DFT results

low-cristobalite SiO2 (101) facet carrying trimethylsilyloxy groups at 2.4/nm² and OH at 2.4/nm², C atom (in C5H8O2; bonded to O and 2 C, and to C of the surface) of reacted acetylacetone (enol) (turned into C6H11O2 (with CH3 from the slab, on Si)), at a coverage of 0.61/nm² by r²SCAN ΔSCF on r²SCAN+rVV10 geometries (remark: not checked against measurements; one of several forms of this termination; other products may be lower) -> C 1s CLS (ref. C in gas-phase acacH, bonded to O and 2 C, heavy-neighbour distances 1.31, 1.38 and 1.49 Å) -1.38 eV, initial-state part of the C 1s shift (relative to C bonded to O and 2 C in gaseous Hacac, 1.31, 1.38 and 1.49 Å from its heavy neighbours) -0.65 eV, final-state (screening) part of the C 1s shift (relative to C bonded to O and 2 C in gaseous Hacac, 1.31, 1.38 and 1.49 Å from its heavy neighbours) -0.73 eV
hydroxylated monoclinic HfO2(001), with 7.6 bridging OH per nm², C atom (in C6H16HfN2; bonded to 3 H and C; one of 2 alike) of the adsorbed product of the step O-H* + O-Hf(NEtMe)3* → (O)2Hf(NEtMe)2* + HNEtMe (earlier: Hf(NEtMe)4 binds at O-H and loses NEtMe as HNEtMe), coverage 0.95 per nm² by PBEsol ΔSCF on r²SCAN+rVV10 geometries (remark: not checked against measurements; the product may have lower forms) -> carbon 1s core-electron binding energy shift (ΔCEBE) from the C site with 3 H and one C as bonded neighbours in an isolated TEMAH molecule -0.62 eV
hydroxylated (0001) surface of α-Al2O3 with a bridging OH density of 15.3 nm⁻², C atom (in C2H5S; bonded to 2 H, C and S) of the adsorbed product of the step OH* + EtSH → SEt* + H2O, at a coverage of 0.73/nm² by r²SCAN ΔSCF on r²SCAN+rVV10 geometries (remark: not checked against measurements; the product may have lower forms) -> core-level C 1s binding-energy shift (relative to C bonded to 2 H, C and S in gaseous EtSH) -2.35 eV, initial-state part of the C 1s shift (relative to C bonded to 2 H, C and S in gaseous EtSH) -1.10 eV, final-state (screening) part of the C 1s shift (relative to C bonded to 2 H, C and S in gaseous EtSH) -1.25 eV
bare (110)-oriented molybdenum surface, C atom (in C4H10AlO; bonded to 3 H and C; 3.7 Å above the adsorbate-free surface's top heavy atom) of reacted AlMe2(OiPr) (split into C4H10AlO (on Mo) and CH3 (on Mo)), at a coverage of 0.89/nm² by r²SCAN ΔSCF on r²SCAN+rVV10 geometries (remark: not checked against measurements; other products may be lower) -> core-level C 1s binding-energy shift (relative to C bonded to 3 H and C in gaseous AlMe2(OiPr), after adding the adsorbate-free surface's work function) -0.45 eV, initial-state part of the C 1s shift (relative to C bonded to 3 H and C in gaseous AlMe2(OiPr), after adding the adsorbate-free surface's work function) 1.53 eV, final-state (screening) part of the C 1s shift (relative to C bonded to 3 H and C in gaseous AlMe2(OiPr), after adding the adsorbate-free surface's work function) -1.98 eV
bare (111)-oriented copper surface, C atom (bonded to 3 H and I) of intact adsorbed CH3I, at a coverage of 1.14/nm² by r²SCAN ΔSCF on r²SCAN+rVV10 geometries (remark: not checked against measurements) -> C 1s binding energy plus the adsorbate-free surface's work function, minus the 1s binding energy of C bonded to 3 H and I in gaseous CH3I -2.53 eV, initial-state part of the C 1s shift (relative to C bonded to 3 H and I in gaseous CH3I, after adding the adsorbate-free surface's work function) 1.01 eV, final-state (screening) part of the C 1s shift (relative to C bonded to 3 H and I in gaseous CH3I, after adding the adsorbate-free surface's work function) -3.54 eV
bare (111)-oriented iridium surface, C atom (in CO; bonded to O, and to Ir of the surface; one of 2 alike) of reacted Mo(CO)6 (split into C4MoO4 (on Ir) and 2 × CO (on Ir)), at a coverage of 0.98/nm² by PBEsol ΔSCF on r²SCAN+rVV10 geometries (remark: not checked against measurements; other products may be lower) -> chemical shift ΔE_b of the C 1s photoelectron line after adding the work function of the surface without adsorbates, taking C attached to O and Mo in gas-phase Mo hexacarbonyl as zero -1.63 eV
bare Ru(0001), C atom (bonded to H and 2 C, and to 2 Ru of the surface; one of 2 alike) of intact adsorbed (2,4-dimethylpentadienyl)(ethylcyclopentadienyl)ruthenium, coverage 0.99 per nm² by RPBE ΔSCF on r²SCAN+rVV10 geometries (remark: not checked against measurements; partly dissociated, with a bond stretched by over 18%) -> core-level C 1s binding-energy shift (relative to C bonded to H, 2 C and Ru in gaseous Ru(EtCp)(dmpd), 1.43, 1.43 and 2.20 Å from its heavy neighbours, after adding the adsorbate-free surface's work function) -0.29 eV
amorphous InGaZnO4 surface at a coverage of 6.9 OH per nm², C atom (in C11H24N3Zr; bonded to H, 2 C and Zr; one of 5 alike) of reacted ZrCp(NMe2)3 (turned into C11H24N3Zr (with H from the slab, on Ga and O)), at a coverage of 0.86/nm² by r²SCAN ΔSCF on r²SCAN+rVV10 geometries (remark: not checked against measurements; one small patch, and a learned potential made the glass; the surface is metastable, as it has a lower form; other products may be lower) -> core-level C 1s binding-energy shift (relative to C bonded to H, 2 C and Zr in gaseous ZrCp(NMe2)3) -0.01 eV, initial-state part of the C 1s shift (relative to C bonded to H, 2 C and Zr in gaseous ZrCp(NMe2)3) 0.88 eV, final-state (screening) part of the C 1s shift (relative to C bonded to H, 2 C and Zr in gaseous ZrCp(NMe2)3) -0.89 eV
SiO2 on the polar faces of 4H-SiC (model 3), C atom (bonded to 4 Si at 1.80 to 1.88 Å; 2.6 Å from the defect's centre; 1.5 Å into the 4H-SiC from the interface at the Si face (0001) of 4H-SiC) at a C dangling bond (backed by three Si, a C adatom on the hollow site) (charge -1; 0.4 Å into the amorphous SiO2 from the interface at the Si face (0001) of 4H-SiC) in a stack by PBEsol ΔSCF on HSE06 geometries (remark: atoms' shifts narrowly missed their lab check; one small model of the interface) -> C 1s BE shift vs. the same atom without the defect -0.66 eV, initial-state term of ΔE_B(C 1s) relative to the same atom in the defect-free model -0.61 eV, final-state term of ΔE_B(C 1s) relative to the same atom in the defect-free model -0.05 eV
β-Si3N4(0001) surface with 6.0 NH2 and 6.0 NH groups per nm², C atom (in C3H9HfO3; bonded to 3 H and O; one of 3 alike) of the adsorbed product of the step N-H* + Hf(OMe)4 → N-Hf(OMe)3* + MeOH, at a coverage of 0.67/nm² by HSE06 ΔSCF on r²SCAN+rVV10 geometries (remark: not checked against measurements; the product may have lower forms) -> C 1s ΔBE vs. C bonded to 3 H and O in Hf(OMe)4 gas -2.02 eV
bare Si(100) in the p(2×2) buckled-dimer reconstruction, C atom (in C2H6N; bonded to 3 H and N; one of 2 alike) of reacted Ta(NMe2)5 (split into C6H18N3Ta (on Si) and 2 × C2H6N (on Si)), at a coverage of 0.85/nm² by HSE06 ΔSCF on r²SCAN+rVV10 geometries (remark: not checked against measurements; other products may be lower) -> core-level C 1s binding-energy shift (relative to C bonded to 3 H and N in gaseous Ta(NMe2)5) -0.52 eV
bare AlN(10-10), C atom (bonded to H, N and C; one of 2 alike) of intact adsorbed pyridine, coverage 1.08 per nm² by PBEsol ΔSCF on r²SCAN+rVV10 geometries (remark: not checked against measurements; less sure, as electrons probably drifted into a level that the hole pulls down) -> core-level C 1s binding-energy shift (relative to C bonded to H, N and C in gaseous pyridine) -0.13 eV
clean TiN(100), C atom (bonded to 3 H and S) of intact adsorbed MeSO3H, at a coverage of 0.86/nm² by RPBE ΔSCF on r²SCAN+rVV10 geometries (remark: not checked against measurements; at best metastable, as a reacted form is lower) -> core-level C 1s binding-energy shift (relative to C bonded to 3 H and S in gaseous MeSO3H, after adding the adsorbate-free surface's work function) -2.14 eV